First-principles data

* one Li atom on free-standing monolayer 1H-WSe2 with a vacancy of one W and all its six Se neighbours, where it lands: r2SCAN+rVV10 nearest-neighbor Li–Se distance 3.17 Å